crystal & space group & system & method & remark & surface energy [J/m2] & measured \\
\hline
SiO$_2$ & P2$_1$ & (100) surface, 4.4 Å film & DFT-PBEsol & doubtful: it includes the strain energy of another functional's geometry & 0.56 & SiO2 (amorphous): mean surface energy 0.26 J/m² (296 K, total surface energy (enthalpy), heat of solution) \\
ScInN$_2$ & R$\bar{3}$m & (11$\bar{2}$0) surface, 4.9 Å film & MACE-MPA-0 (machine-learned potential) & - & 1.82 & - \\
Ti$_4$CN & I$\bar{4}$m2 & (100) surface, 6.2 Å film & vdW-DF-cx & doubtful: it includes the strain energy of another functional's geometry & 2.30 & - \\
rutile-type WO$_2$ & - & (001) surface, 6.8 Å film & DFT-PBE & - & 1.56 & - \\
Sc$_2$InN$_3$ & C2/m & (100) surface, 6.8 Å film & DFT-PBE & doubtful: it includes the strain energy of another functional's geometry & 0.88 & - \\
Bi$_4$PO$_4$Cl & C2/m & (010) surface, 7.8 Å film & DFT-PBE & - & 0.44 & - \\
α-CuInSe$_2$ & - & (110) surface, 4.1 Å film & DFT-PBEsol & - & 0.36 & - \\
Pt$_2$GeSi & Pmma & (100) surface, 9.9 Å film & DFT-PBE & - & 0.54 & - \\
TiGeO$_4$ & Cmmm & (010) surface, 6.4 Å film & DFT (LDA) & doubtful: it includes the strain energy of another functional's geometry & 1.06 & - \\
Pb6SeS5 & C2/m & (010) surface, 12.8 Å film & optB88-vdW & doubtful: it includes the strain energy of another functional's geometry & 0.47 & - \\
cuprite Cu$_2$O & - & (111) surface, 12.5 Å film & PET-OMAD-S (machine-learned potential) & - & 0.85 & - \\
omega-phase Zr & - & (0001) surface, 5.2 Å film & PET-MAD-S 1.6 (machine-learned potential) & - & 2.34 & Zr (α (hcp), P63/mmc): mean surface energy 1.9 J/m² \\
ScAlN$_2$ & P4/mmm & (110) surface, 8.6 Å film & SCAN & doubtful: it includes the strain energy of another functional's geometry & 1.11 & - \\
hcp Cu & P63/mmc & (0001) surface, 8.2 Å film & EAM (force field) & - & 1.22 & Cu (Fm-3m): mean surface energy 1.78 J/m² \\
Mg$_2$Zn$_2$S$_3$Se & P3m1 & (11$\bar{2}$0) surface, 9.9 Å film & SevenNet-l3i5 (machine-learned potential) & - & 0.47 & - \\
NiCuAl$_2$ & P4/mmm & (110) surface, 8.2 Å film & DFT (LDA) & - & 1.61 & - \\
Al2PAs & R3m & (11-20) surface, 4.0 Å film & revPBE+D3(BJ) & doubtful: it includes the strain energy of another functional's geometry & 0.99 & - \\
HfZrSi$_2$ & Pmc2$_1$ & (010) surface, 5.3 Å film & DFT-PBE & - & 2.25 & - \\
Heusler Ni$_2$MnSn & - & (110) surface, 4.2 Å film & DFT-PBEsol & - & 1.50 & - \\
CoPtNi & P2/m & (001) surface, 19.2 Å film & EAM (force field) & - & 2.56 & - \\
Sn$_3$SeTe$_2$ & P$\bar{3}$m1 & (11$\bar{2}$0) surface, 6.6 Å film & PET-OMat-S (machine-learned potential) & - & 0.40 & - \\
HfTiO$_4$ & Pc & (010) surface, 15.0 Å film & DFT-PBEsol & doubtful: it includes the strain energy of another functional's geometry & 1.60 & - \\
CdScInO$_4$ & R3m & (11$\bar{2}$0) surface, 8.7 Å film & DFT-r2SCAN & - & 1.13 & - \\
β-Ge$_3$N$_4$ & P6$_3$/m & (0001) surface, 6.2 Å film & DFT-PBE & doubtful: it includes the strain energy of another functional's geometry & 1.87 & - \\
HfZrN2 & P4/mmm & (110) surface, 6.8 Å film & WC & doubtful: it includes the strain energy of another functional's geometry & 1.65 & - \\
Cd$_2$STe & P3m1 & (11$\bar{2}$0) surface, 6.5 Å film & PBE+D3(BJ) & doubtful: it includes the strain energy of another functional's geometry & 0.38 & - \\
LiAg$_2$ & P$\bar{3}$m1 & (0001) surface, 6.9 Å film & DFT-r2SCAN & doubtful: it includes the strain energy of another functional's geometry & 0.74 & - \\
cinnabar-type HgSe & - & (10$\bar{1}$0) surface, 13.5 Å film & DFT (LDA) & doubtful: it includes the strain energy of another functional's geometry & 0.38 & - \\
ZnHgSSe & P3m1 & (11-20) surface, 8.3 Å film & DFT-PBE & - & 0.18 & - \\
Li$_3$AlGa$_2$S$_3$Se$_3$ & Cm & (010) surface, 5.5 Å film & DFT (LDA) & doubtful: it includes the strain energy of another functional's geometry & 0.62 & - \\
TiAl$_2$ & I4$_1$/amd & (001) surface, 18.2 Å film & EAM (force field) & - & 1.09 & - \\
HfSnO$_4$ & Cmmm & (010) surface, 13.8 Å film & DFT-PBEsol & doubtful: it includes the strain energy of another functional's geometry & 1.25 & - \\